Within HSE06, tetragonal Be$_2$HgMg$_2$S$_5$ (space group I$\bar{4}$m2, tetragonal) (under 1.5 GPa) is found to have a calculated direct band gap of 3.156 eV.
Within DD-r²SCANH, rhombohedral Bi$_2$Ba$_3$Se$_6$ (space group R$\bar{3}$m, rhombohedral) is found to have a calculated direct band gap of 1.192 eV.
Within TPSS, rhombohedral BiCaBaBr (space group R$\bar{3}$m, rhombohedral) is found to have a calculated direct band gap of 1.989 eV.
monoclinic VCsCl$_6$ (space group C2/m, monoclinic) was studied in HSE06, where its calculated direct band gap equals 2.061 eV.
Within evGW@r²SCAN, monoclinic Hf$_2$In$_2$O$_7$ (space group C2/m, monoclinic) is found to have a calculated direct band gap of 4.819 eV.
tetragonal Ca$_2$NaSbO (space group P4/mmm, tetragonal) was studied in r²SCAN+D3(BJ), where its calculated direct band gap equals 0.986 eV.
Within HSE06, orthorhombic ordered Cd$_{0.4}$Zn$_{0.6}$S$_{0.4}$Se$_{0.6}$ (space group Imm2, orthorhombic) is found to have a calculated direct band gap of 2.020 eV.
Within DSH, monoclinic LuAcK$_2$Se$_4$ (space group P2/m, monoclinic) is found to have a calculated direct band gap of 3.759 eV.